At the BEEF-vdW level, the lead tin sulfide Pb3SnS4 [R-3m] (+2.4% (0001) biaxial strain) shows a volume of 27.9 Å³ per atom. At the HSE06 level, the silver indium antimonide Ag2In2Sb [P-3m1] shows a volume of 24.6 Å³ per atom.